Computed values

gallium niobate in #216 was studied in r²SCAN (remark: doubtful), where its conduction-band effective mass equals 0.81 m0.

zinc silicon nitride in #166 was studied in r²SCAN, where its conduction-band effective mass equals 0.42 m0.

ZnTaNO$_2$ in #140 was studied in mBEEF, where its conduction-band effective mass equals 0.18 m0.

Within LAK, YAgSn$_2$S$_4$ in #10 (remark: doubtful) is found to have a conduction-band effective mass of 0.50 m0.

Within r²SCAN, Au2In2S3Se in C2 is found to have a conduction-band effective mass of 0.51 m0.

Within HISS, Ag$_2$SnSTe$_2$ in #36 is found to have a conduction-band effective mass of 0.13 m0.

Within PBEsol, Mg$_2$ZrO$_4$ in #55 is found to have a conduction-band effective mass of 1.09 m0.

Within PBEsol, Cs$_3$TeO$_4$Cl in #215 is found to have a conduction-band effective mass of 0.70 m0.

ZrAs$_2$O$_6$F$_2$ in #164 was studied in rVV10, where its conduction-band effective mass equals 0.57 m0.

Within MGGAC, LiBaInSb$_2$ in #119 (remark: doubtful) is found to have a conduction-band effective mass of 0.28 m0.

ordered Cs$_{0.6}$Li$_{0.4}$Br in #44 was studied in r²SCAN, where its conduction-band effective mass equals 0.34 m0.

Within PBEsol, ordered Sc$_2$Mo$_{0.5}$W$_{0.5}$N$_4$ in #22 is found to have a conduction-band effective mass of 0.36 m0.

ordered Ba$_{0.5}$Sr$_{0.5}$Cl$_2$ in #166 was studied in HSE06, where its conduction-band effective mass equals 0.39 m0.

CaPdO$_3$ in #186 was studied in HSE06 (remark: doubtful), where its conduction-band effective mass equals 2.80 m0.

AgCu3O2 in P2 was studied in PBEsol, where its conduction-band effective mass equals 0.90 m0.

Within LDA, LiHfPtAl in #216 is found to have a conduction-band effective mass of 1.92 m0.